Calculated properties

near-interfacial Na_i defect in a SiO₂/Si₃N₄ stack, 4.4 Å from interface 2 in a-Si₃N₄, bonded to 4 N for q = +1 and to 4 N for q = -1 by HSE (remark: one site in one model; shallow levels aren't counted) => stable charge state at the VBM of amorphous Si₃N₄ 1 e, thermodynamically stable charge state for EF at the a-Si₃N₄ CBM -1 e
interstitial H atom in the vicinity of the a-Al₂O₃/a-Si₃N₄ interface, host a-Si₃N₄, depth from interface 2: 3.8 Å, bonded neighbors: 1 N at q = +1, 1 Si at q = -1 by HISS (remark: one site in one model; shallow levels aren't counted; its depth differs with its charge) => stable charge state at the VBM of amorphous Si₃N₄ 1 e, thermodynamically stable charge state for EF at the a-Si₃N₄ CBM -1 e